Computed values

When C1 N1 Th1 (space group C2/m) (under biaxial strain of -1% in the (100) plane) is calculated with GGA-PBEsol, the volume per atom is 16.3 Å³ per atom.

We ran GGA-PBEsol on Heusler ZrCo2Sn (space group Fm-3m) and found that its calculated band gap is 0.00 eV.

When Mo1 Ni1 (space group P4/mmm) is calculated with SevenNet-0 (machine-learned potential), the minimum optical phonon frequency ω_min at the Γ point (imaginary modes negative) is 150.1 cm^-1.

We ran LAK on Ag2 I3 (space group R-3c) and found that its near-Fermi-level density of states (DOS, window half-width ≈ 0.2 eV) is 0.987 states/eV per atom.

When O2 Pb1 S1 Sn1 (space group I4mm) is calculated with PBE+D3(BJ), the volume per atom is 17.4 Å³ per atom.

We ran GGA-PBEsol on Al1 As6 Ga5 (space group Cm) (uniaxial [001] strain of +1.6%, laterally clamped) and found that its average nearest-neighbor distance ⟨dNN⟩ is 2.470 Å, its shortest As–X distance (X in the first shell) is 2.467 Å and its longest As–X distance (X = first-shell neighbor) is 2.488 Å.

We ran LDA on Re1 S2 Ta1 Te2 (space group P3m1) ((0001) biaxial strain, ε∥ = +1.5%, ε⊥ = 0) and found that its calculated band gap is 0.00 eV.

We ran GGA-PBEsol on YSc2In3N6 (space group C2/m) and found that its volume per atom is 12.4 Å³ per atom.

When Mo1 O5 W1 (space group I4mm) is calculated with GGA-PBE, the unit-cell edge length a is 5.254 Å, the c-axis length is 9.070 Å, the crystallographic density Dx is 4.772 g/cm^3 and the average nearest-neighbor distance ⟨dNN⟩ is 1.876 Å.

When a 2D sheet of S4 Sn1 Ti1 (in the unit cell of ZrSnS4) is calculated with HSEsol, the electron affinity (EA) is 6.32 eV.

We ran GGA-PBEsol on a 2D sheet of Pt4 S5 Se1 Te2 and found that its calculated band gap is 0.94 eV.

When As1 Cl1 Ga2 (space group Pmn21) is calculated with GGA-PBEsol, the volume per atom is 26.0 Å³ per atom.

When NaTi2O3 (space group P-3m1) (-2.4% uniaxial strain along [11-20]) is calculated with GGA-PBE, the ⟨ε⊥⟩ is 0.688 %.

We ran AM05 on C1b MnPtSb (remark: without LO-TO splitting) and found that its top zone-centre optical mode is 181 cm^-1.

When W2S3Se (space group P3m1) (+2.4% biaxial strain in the (0001) plane, other dimensions held) is calculated with LDA, the calculated minimum direct band gap is 1.133 eV.

We ran GGA-PBE on Ag1 Cl2 Cu1 (space group P4/mmm) and found that its minimum optical phonon frequency ω_min at the Γ point (imaginary modes negative) is -97.03 cm^-1.

When Hg4 Se1 Sn1 Te4 (space group R3m) is calculated with rev-vdW-DF2, the crystallographic density Dx is 8.957 g/cm^3, the average nearest-neighbor distance ⟨dNN⟩ is 3.014 Å, the unit-cell edge length a is 4.293 Å, the c-axis length is 52.64 Å and the average Hg-site bond length (6 nearest neighbors) is 3.041 Å.

We ran GGA-PBE on a 2D sheet of Ge and found that its minimum optical phonon frequency ω_min at the Γ point (imaginary modes negative) is -148.3 cm^-1.

When Fe2Ni5 (space group C2/m) (+4.5% biaxial strain in the (001) plane, other dimensions held) is calculated with MEAM (force field), the E(ε) − E(0) is 50.62 meV per atom and the mean biaxial stress (tension positive) is 14.17 GPa.

We ran LDA on Ge2 Te5 Ti2 (space group P-3m1) and found that its near-Fermi-level density of states (DOS, window half-width ≈ 0.2 eV) is 0.712 states/eV per atom.

We ran r²SCAN on a 2D sheet of S8 Sn3 Zr1 (biaxial in-plane strain ε = -1.2%) and found that its ionization energy is 6.88 eV.

When Bi1 In2 P1 (space group R3m) is calculated with r²SCAN, the formation enthalpy is -0.13 eV per atom.

When Ga2 Mg1 S2 Se2 (space group C2) ((001) biaxial strain, ε∥ = +2.25%, ε⊥ = 0) is calculated with CHGNet 0.3.0 (machine-learned potential), the E(ε) − E(0) is 4.312 meV per atom and the mean biaxial stress (tension positive) is 1.121 GPa.

When GeSiO4 (space group Cmmm) (-2% uniaxial strain along [001]) is calculated with GGA-PBEsol, the longest O–X distance (X = first-shell neighbor) is 1.940 Å and the ⟨ε⊥⟩ is 0.666 %.